First-principles data

With PBEsol, we obtain for a (11-20) slab of KLaS2 (space group #166) (film thickness 8.5 Å) an electron affinity (EA) of 1.9 eV. With HSE06, we obtain for a (10-10) slab of LiRhSe2 (space group #164) (film thickness 13.0 Å) an electron affinity (EA) of 4.9 eV. Calculations on a (001) slab of Y2Se3 (space group #70) (film thickness 12.1 Å) with LDA yield an electron affinity (EA) of 3.9 eV. With HSE06+D3, we obtain for a 2D sheet of HfSe3 (space group #11) (2-layer slab) an electron affinity (EA) of 4.7 eV.